r2SCAN predicts that tetragonal Pd6AuSb [P4/mmm, no. 123] has a Fermi-level density of states g(E_F) in the presence of SOC of 0.68 per eV per atom.

r2SCAN+U predicts that trigonal NaTlUCl6 [P-31c, no. 163] has an absolute difference between majority- and minority-spin VBM energies of 0.76 eV and an opposite-spin conduction band edge above the CBM of 0.92 eV.

r2SCAN gives hexagonal ThPtAl [P-62m, no. 189] a mean Th Bader volume of 21.8 Å^3, a mean Pt Bader volume of 30.3 Å^3 and a mean Al Bader volume of 12.0 Å^3.

r2SCAN predicts that monoclinic SnSbF5 [Cc, no. 9] has a bulk-to-shear modulus ratio of 1.47, a v_l of 2.42 km/s, a transverse sound velocity of 1.44 km/s, a mean acoustic wave velocity of 1.60 km/s, a characteristic Debye temperature Θ of 185 K and a κ_L,min of 0.45 W/(m K).

r2SCAN+rVV10 gives orthorhombic BaSb2Te4 [Fdd2, no. 43] a shortest Sb–Te distance of 2.86 Å and a shortest Ba–Te distance of 3.43 Å.

r2SCAN+rVV10 predicts that C9H8MnO8 [P-1] has a highest spin moment in any atom-centred sphere of 4.14 μ_B.

r2SCAN predicts that rhombohedral K3(B12H12)Br [R-3m, no. 166] has a mean K Bader volume of 22.2 Å^3, a mean B Bader volume of 6.7 Å^3, a mean H Bader volume of 10.7 Å^3 and a mean Br Bader volume of 43.2 Å^3.

r2SCAN gives trigonal Mg3Rh2Pt [P-3m1, no. 164] a R at λ = 450 nm of 56 %, a R at λ = 550 nm of 62 %, a R at λ = 633 nm of 64 % and a R at λ = 650 nm of 64 %.

r2SCAN gives CaLaNi2 [Amm2] a V/N of 22.3 A^3/atom.

r2SCAN+rVV10 predicts that rhombohedral In3Se [R-3m, no. 166] has a mean Bader charge on indium atoms of 0.31 e and a mean Bader charge on selenium atoms of -0.92 e.

r2SCAN predicts that rhombohedral YZrZn17 [R3m, no. 160] has a density of states at the Fermi energy of 0.18 per eV per atom.

HSE06 gives cubic Ba3RhBi [Pm-3m, no. 221] a computed VBM–CBM gap of 0.00 eV.

r2SCAN predicts that Hf2InC MAX phase has a Drude plasma frequency of 4.21 eV, an rms Fermi velocity ⟨v_F²⟩^(1/2) of 7.15 ×10⁵ m/s, a resistivity–mean free path product (ρλ) of 20.3 ×10⁻¹⁶ Ω m², a lowest plasma frequency ω_p of 2.07 eV, a maximum plasma frequency of 4.94 eV and a ρλ product along the best axis of 15.1 ×10⁻¹⁶ Ω m².

r2SCAN gives tetragonal Nb14WAl [P4/mmm, no. 123] a Fermi-level density of states g(E_F) in the presence of SOC of 1.11 per eV per atom and a cohesive energy with SOC of 6.30 eV/atom.

r2SCAN predicts that rhombohedral Y3Rh4Zn [R-3m, no. 166] (remark: metallic, and in good metals electrons carry most of the heat) has a bulk-to-shear modulus ratio of 3.19, a v_l of 4.57 km/s, a transverse sound velocity of 2.15 km/s, a mean acoustic wave velocity of 2.42 km/s, a characteristic Debye temperature Θ of 274 K and a κ_L,min of 0.71 W/(m K).

r2SCAN gives BaMgZn2Ga2 [P-3m1] a real part of the relative permittivity at 633 nm of 6.0 and an imaginary part of the dielectric function at 633 nm of 29.